Calculated properties

magnesium ferrite (MgFe2O4) (#74), (011)-oriented surface, outermost layer a half layer of Mg, subsurface Fe, from the bulk band edges by DFT-HSE06 => electron affinity 2.19 eV
Ca3La2Si4 (11-1) (#14), outermost layer a half layer of Ca, subsurface La, from the bulk band edges by DFT-r2SCAN => electron affinity 2.27 eV
ordered Hg0.25Zn0.75Te (010) (#31), outermost layer HgZnTe, subsurface Te, from the bulk band edges by r2SCAN+rVV10 => electron affinity 4.07 eV
Sr2PdIrO6 (31-1) (#12), outermost layer O, subsurface O, O and Sr2PdIr, from the bulk band edges by DFT-r2SCAN => electron affinity 4.62 eV
Ba2CoB6O12 (01-12) (#148), outermost layer O (out of BO), subsurface Ba, B (out of BO) and O, from the bulk band edges by r2SCAN+U => electron affinity 1.92 eV
Ta2O3(SeO4)2 (0001) (#166), outermost layer O, subsurface Se, from the bulk band edges by r2SCAN+rVV10 => electron affinity 6.16 eV
Ba6Si2O (010) (#14), outermost layer Ba, subsurface Ba and Si, from the bulk band edges by DFT-HSE06 => electron affinity 1.64 eV
Mg2ZnAs2 (10-10) (#156), outermost layer a half layer of Mg, subsurface ZnAs, from the bulk band edges by DFT-HSE06 => electron affinity 3.10 eV
MgNiO2 (101) (#141), outermost layer NiO, subsurface MgO, from the bulk band edges by DFT-HSE06 => electron affinity 1.25 eV
RbV3O8 (010) (#11), outermost layer O (out of VO), subsurface V (out of VO), O, O, RbVO2, O, O and VO, from the bulk band edges by DFT-r2SCAN => electron affinity 5.61 eV
zirconium monosulfide (ZrS) (#109), (001)-oriented surface, outermost layer Zr, subsurface S, from the bulk band edges by DFT-HSE06 => electron affinity 4.29 eV
CuZn2IrO6 (10-2) (#14), outermost layer a half layer of Cu, subsurface O, from the bulk band edges by DFT-r2SCAN => electron affinity 5.83 eV
BaZn2P2 (I4/mmm), (103) surface, ending in Zn over P, from the bulk band edges by DFT-HSE06 => electron affinity 3.44 eV
Mg2B24C (110) (#118), outermost layer a half layer of B, subsurface Mg, from the bulk band edges by DFT-r2SCAN => electron affinity 1.78 eV
Y(SeO3)F (001) (#11), outermost layer YF, subsurface 2 O, from the bulk band edges by DFT-r2SCAN => electron affinity 1.54 eV
MgCdSn2As4 (110) (#82), outermost layer CdSnAs2, subsurface MgSnAs2, from the bulk band edges by DFT-HSE06 => electron affinity 4.58 eV